Al2B [P-3m1], spin-orbit: if heavy
functional: linear response in r2SCAN
electron-phonon coupling λ in r2SCAN, with any correction for spin-orbit coupling: 0.47

K3Sr2P [R-3m], spin-orbit: if heavy
functional: linear response in r2SCAN
electron-phonon coupling λ in r2SCAN, with any correction for spin-orbit coupling: 0.18